DFT results

Crystal; Symmetry; System; Theory; Remark; Result
TaNbCoSi2; Imm2; -; DFT (LDA); -; average volume per atom 14 Å3/atom
Zr6MnSi2; P-62m; Bi_Si, 25% Bi doping; DFT-PBEsol; -; N(E) within ~0.4 eV of EF 1.011 states/eV per atom
Sc3Pt4In; R-3m; V_Sc (q = 0) (14-fold site), supercell of 32 atoms; DFT-HSE06; -; N(E) within ~0.4 eV of EF 0.404 states/eV per atom
In5SnSe6; P-1; near configuration; DFT-HSE06; doubtful: it includes the strain energy of another functional's geometry; pair association energy (negative favors association) -0.254 eV